First-principles data

Calculations on orthorhombic GaPdAgO₄ (No. 74) with r2SCAN meta-GGA yield a ν of the strongest IR band of 469 cm-1, an infrared intensity I_IR of the strongest IR-active phonon of 997 km/mol, a summed IR intensity ΣI_IR of 3730 km/mol and a highest polar longitudinal optical phonon frequency of 642 cm-1.
Calculations on tetragonal RuSbO₄ (No. 109) with r2SCAN and HSE06 yield a ν of the strongest IR band of 631 cm-1, an infrared intensity I_IR of the strongest IR-active phonon of 1938 km/mol, a summed IR intensity ΣI_IR of 3837 km/mol and a highest polar longitudinal optical phonon frequency of 741 cm-1.
With r2SCAN meta-GGA, we obtain for Zr2TiNi4Sb4 (I-42m) a ν of the strongest IR band of 244 cm-1, an infrared intensity I_IR of the strongest IR-active phonon of 1119 km/mol, a summed IR intensity ΣI_IR of 3066 km/mol and a highest polar longitudinal optical phonon frequency of 271 cm-1.
Calculations on monoclinic NdO₂H₂Cl (No. 11) with r2SCAN meta-GGA yield a ν of the strongest IR band of 533 cm-1, an infrared intensity I_IR of the strongest IR-active phonon of 548 km/mol, a summed IR intensity ΣI_IR of 2568 km/mol and a highest polar longitudinal optical phonon frequency of 3770 cm-1.
Calculations on KGaCr2O8 (C2/m) with r2SCAN meta-GGA yield a ν of the strongest IR band of 860 cm-1, an infrared intensity I_IR of the strongest IR-active phonon of 2572 km/mol, a summed IR intensity ΣI_IR of 7784 km/mol and a highest polar longitudinal optical phonon frequency of 1048 cm-1.
Calculations on orthorhombic ZrMnMgS₄ (No. 74) with r2SCAN+U and PBEsol+U yield a ν of the strongest IR band of 171 cm-1, an infrared intensity I_IR of the strongest IR-active phonon of 1263 km/mol, a summed IR intensity ΣI_IR of 4461 km/mol and a highest polar longitudinal optical phonon frequency of 390 cm-1.
With r2SCAN meta-GGA, we obtain for tetragonal YBiP₂O₈ (No. 119) a ν of the strongest IR band of 961 cm-1, an infrared intensity I_IR of the strongest IR-active phonon of 4093 km/mol, a summed IR intensity ΣI_IR of 11517 km/mol and a highest polar longitudinal optical phonon frequency of 1167 cm-1.
Calculations on monoclinic NiSe₂O₆ (No. 14) with r2SCAN+U yield a ν of the strongest IR band of 620 cm-1, an infrared intensity I_IR of the strongest IR-active phonon of 1958 km/mol, a summed IR intensity ΣI_IR of 6961 km/mol and a highest polar longitudinal optical phonon frequency of 803 cm-1.
With r2SCAN+rVV10 and r2SCAN, we obtain for orthorhombic AgCsBr₂ (No. 63) a ν of the strongest IR band of 65 cm-1, an infrared intensity I_IR of the strongest IR-active phonon of 70.5 km/mol, a summed IR intensity ΣI_IR of 206 km/mol and a highest polar longitudinal optical phonon frequency of 159 cm-1.
With r2SCAN meta-GGA, we obtain for B (Pnnm) a ν of the strongest IR band of 309 cm-1, an infrared intensity I_IR of the strongest IR-active phonon of 69.3 km/mol, a summed IR intensity ΣI_IR of 166 km/mol and a highest polar longitudinal optical phonon frequency of 1103 cm-1.
Calculations on tetragonal U₂Na₂SiO₈F₂ (No. 141) with r2SCAN meta-GGA yield a ν of the strongest IR band of 866 cm-1, an infrared intensity I_IR of the strongest IR-active phonon of 3573 km/mol, a summed IR intensity ΣI_IR of 9632 km/mol and a highest polar longitudinal optical phonon frequency of 1033 cm-1.
Calculations on monoclinic PbSnP₂O₈ (No. 14) with r2SCAN meta-GGA yield a ν of the strongest IR band of 1019 cm-1, an infrared intensity I_IR of the strongest IR-active phonon of 1538 km/mol, a summed IR intensity ΣI_IR of 9841 km/mol and a highest polar longitudinal optical phonon frequency of 1198 cm-1.
With r2SCAN+U and HSE06, we obtain for Rb2CoO3 (Cmce) a ν of the strongest IR band of 619 cm-1, an infrared intensity I_IR of the strongest IR-active phonon of 891 km/mol, a summed IR intensity ΣI_IR of 2491 km/mol and a highest polar longitudinal optical phonon frequency of 745 cm-1.
With r2SCAN meta-GGA, we obtain for ullmannite-type IrBiTe a ν of the strongest IR band of 182 cm-1, an infrared intensity I_IR of the strongest IR-active phonon of 312 km/mol, a summed IR intensity ΣI_IR of 634 km/mol and a highest polar longitudinal optical phonon frequency of 192 cm-1.
Calculations on Li2ZnGeO4 (Pc) with r2SCAN meta-GGA yield a ν of the strongest IR band of 700 cm-1, an infrared intensity I_IR of the strongest IR-active phonon of 334 km/mol, a summed IR intensity ΣI_IR of 3924 km/mol and a highest polar longitudinal optical phonon frequency of 814 cm-1.
With r2SCAN meta-GGA, we obtain for huntite-type TmAl₃B₄O₁₂ a ν of the strongest IR band of 1272 cm-1, an infrared intensity I_IR of the strongest IR-active phonon of 5575 km/mol, a summed IR intensity ΣI_IR of 17676 km/mol and a highest polar longitudinal optical phonon frequency of 1467 cm-1.